Simulation summary

## Ta$_3$Sn (Pm-3n, No. 223), point defect W$_{Sn}$, on 1 of 8 sublattice sites
r²SCAN results
a: 5.283 Å
average of the 12 shortest interatomic distances from the doping site: 2.901 Å
relative change in volume per atom: -0.624 %

## TiNb$_2$ (I4/mmm, No. 139), (110) surface plane, 11.5 Å slab
HSE results
calculated band gap: 0.00 eV

## PbSiC$_2$ (Amm2, No. 38)
HSE results
calculated band gap: 0.00 eV

## aluminium(II) oxide (Immm, No. 71)
MACE-MPA-0 (machine-learned potential) results
cell volume per atom: 12.5 Å^3/atom

## β-Ti$_3$Au
TASK results
density of states within about 0.4 eV of the Fermi energy: 0.874 states/eV per atom

## Ti$_2$Rh (I4/mmm, No. 139), point defect Sb$_{Ti}$, on 1 of 18 sublattice sites
GGA-PBEsol results
energy of substitution: 0.02 eV

## Hf$_3$Ni$_4$Si$_4$ (Immm, No. 71), point defect Y$_{Hf}$ (6-fold site), on 1 of 9 sublattice sites
HISS results
density of states within about 0.4 eV of the Fermi energy: 0.262 states/eV per atom

## CaLaNiCu (Amm2, No. 38), (010) surface plane, 3.9 Å slab
MS0 results
workfunction: 2.64 eV

## Mg$_4$Pt$_2$GaSi (P-6m2, No. 187)
GGA-PBEsol results
elastic stiffness c33: 163.2 GPa
elastic stiffness c44: 56.87 GPa
Poisson's ratio from the Hill-averaged bulk and shear moduli: 0.248
polycrystalline longitudinal sound velocity: 5.099 km s⁻¹
v$_t$ (polycrystal): 2.950 km s⁻¹
θ$_D$ from elastic constants: 378.1 K

## SnGe6Se3Te4 (Cm)
HSE results
calculated largest energy gap near the Fermi level: 0.382 eV
calculated HOMO-LUMO gap: 0.382 eV

## CoCu2Al2 (R3m), Ga substituting for Al (next to 9 Al and 3 Co), 1 in 14
r²SCAN results
density of states within about 0.4 eV of the Fermi energy: 0.450 states/eV per atom
DOS spin polarization near E$_F$: -30.80 %
total spin moment m$_s$ of the cell: 10.4 Bohr magnetons
largest local spin magnetic moment μ$_{spin}$: 1.654 Bohr magnetons

## scheelite calcium wolframate, point defect Zr$_{Ca}$, 25% Zr doping
r2SCAN+rVV10 results
remark: doubtful: the moment doesn't fit the electron count, so bands are partly filled on this k-mesh
calculated largest energy gap near the Fermi level: 3.041 eV
calculated HOMO-LUMO gap: 0.000 eV

## Cd2HgO3 (Imm2), (010) surface, 5.4 Å film
LDA results
electron affinity: 5.45 eV

## Y4C2Te, (11-20) film, about 7 Å thick (on the ordered crystal's own axes)
r²SCAN results
workfunction: 2.86 eV

## YRu$_2$Ga$_2$B (P4/mmm, No. 123), point defect Au$_{Ru}$, on 1 of 8 sublattice sites
r2SCAN+rVV10 results
energy of substitution: 1.86 eV

## Be$_2$HgZn$_3$S$_6$ (C2, No. 5), (100) surface plane, 11.1 Å slab
GGA-PBEsol results
specific surface energy: 0.57 J m-2